DFT results

## Bi<sub>8</sub>Ca<sub>8</sub>LiK<sub>7</sub>Cl<sub>48</sub> (space group P-3), non-spin-polarized
HSEsol results
theoretical band gap E<sub>g</sub>: 5.11 eV

## Rh<sub>3</sub>GdB<sub>2</sub> (space group P6/mmm)
r2SCAN+rVV10 results
theoretical band gap E<sub>g</sub>: 0.00 eV